Compound & System & Method & Remark & Co 2p3/2 chemical shift referenced to the substrate's own Co 2p3/2 line [eV] \\
\hline
clean CoSi$_{2}$(111) with the surface stacking sequence Si/Co/Si & Co atom (bonded to 4 C and Co) of intact adsorbed Co2(CO)8, coverage 0.91 per nm² & PBEsol ΔSCF on r2SCAN+rVV10 geometries & its lab check passed, but had no case like this; at best metastable, as a reacted form is lower; a charge-transfer final state, so the main line may lie higher; less sure for a transition metal in a compound & 1.84 \\